Computed values

With PBE0, we obtain for $\mathrm{B_{i}}^{×}$ in Cu$_{2}$Sr$_{5}$O$_{8}$ [#139] (supercell of 45 atoms) a calculated E$_{gap}$ (HOMO-LUMO) of 0.754 eV and a maximum site-projected spin moment of 0.667 μ_B.